r²SCAN gives an O atom (neighbours Ga at 1.81 Å (which has 4 O), Zn at 1.95 Å (5 O), In at 2.16 Å (5 O); 3.08 Å from the defect) at an O vacancy holding one H (charge +1; as H on metal; the missing O was bonded to 2 In, 1 Ga and 1 Zn; nearest metals Ga at 1.8 Å, In at 2.2 Å, In at 2.6 Å, Zn at 3.6 Å and Zn at 3.7 Å) in InGaZnO<sub>4</sub> in a low-density amorphous state at 5.53 g/cm³ (remark: such values missed their lab check; a learned potential made the glass; includes a lasting rearrangement of the glass) an electric quadrupole coupling constant C_Q of the O-17 nucleus of 5.19 MHz and a η<sub>Q</sub> of 0.78. r2SCAN+rVV10//rev-vdW-DF2 gives MoCp2 adsorbed on Mo/Si-terminated tetragonal MoSi2(110) (remark: the same calculation in rev-vdW-DF2 missed its lab check) an E<sub>form</sub> (ref. Mo(s), CH<sub>4</sub>(g), H<sub>2</sub>(g)) of 11.15 eV.